First-principles data

## rhodium aluminide (RhAl) in Pm-3m, #221, randomly distributed substitutional Ru on Rh sites, 11.8 per 100 lattice sites, or 24% of the Rh sites
PBEsol results
typical distance from Ru to the nearest Ru: 3.01 Å
typical distance from Ru to the nearest Rh: 2.97 Å
typical distance from Ru to the nearest Al: 2.54 Å
typical distance from Rh to the nearest Rh: 2.95 Å
typical distance from Rh to the nearest Al: 2.56 Å
typical distance from Al to the nearest Al: 2.94 Å

## ruthenium monosilicide (RuSi) in Pm-3m, #221, randomly distributed substitutional Si on Ru sites, 6.1 per 100 lattice sites, or 12% of the Ru sites
PBEsol results
remark: many defects may have changed form on relaxing; not fully relaxed
typical distance from Ru to the nearest Ru: 2.90 Å
typical distance from Ru to the nearest Si: 2.46 Å
typical distance from Si to the nearest Si: 2.59 Å